Within r²SCAN, a neutral missing O atom (V_O) (next to 4 Zn) in MgZn2O3 (magnesium zinc oxide) (space group I-4m2, no. 119) ((001) biaxial strain ε = -2.4%, 30-atom cell, relative to the pure elements) is found to have a formation energy E_f of 4.03 eV.